First-principles data

[PBEsol] MgAuP (space group P3m1), (11-20) surface, 10.3 Å film: electron affinity = 4.63 eV
[r2SCAN] Ga5PAs2Sb2 (space group I-4m2), (100) surface, 4.1 Å film: electron affinity = 3.92 eV